First-principles data

According to DFT-HSE06, K2TlFeF6 (P21/c) has a computed band gap of 4.2 eV.